Computed values

PET-OMat-S (machine-learned potential) gives GeBi2Se2Te2 in No. 119 (at 2 GPa) an atomic volume of 30.3 Å³/atom. revPBE predicts that AgCu2Ni in No. 216 has a DOS within ~0.2 eV of E_F of 0.479 states/eV per atom and an average v_F of 5.566 10⁵ m/s. PBEsol gives HfTi2ZrO8 in Pmm2 a calculated direct band gap of 2.199 eV. PBEsol predicts that ScTaSbP in No. 186 has a crystallographic density D_x of 8.165 g cm⁻³ and a mean distance to the closest neighbouring atom of 2.580 angstrom. PBEsol predicts that LiAg2H6 in No. 150 has an atomic volume of 8.9 Å³/atom. PBE predicts that V4CP2 in No. 189 has an atomic volume of 11.9 Å³/atom. PBEsol predicts that a 2D slab of ZrTiTe4 has a unit-cell edge length a of 3.753 angstrom, a lattice constant b of 6.564 angstrom, a mean distance to the closest neighbouring atom of 2.783 angstrom, a thickness d from the bottommost to the topmost atom of 3.616 angstrom, a d_min(Te–first shell) of 2.766 angstrom and a largest Te–ligand distance in the first coordination shell of 2.859 angstrom. PET-OMat-S (machine-learned potential) gives Ni4Hg3Sn3 in No. 10 (+1.5% biaxial strain in the (001) plane, other dimensions held) an E_strained − E_unstrained of 5.233 meV atom⁻¹ and a ⟨σ_∥⟩ (tension positive) of 2.900 GPa.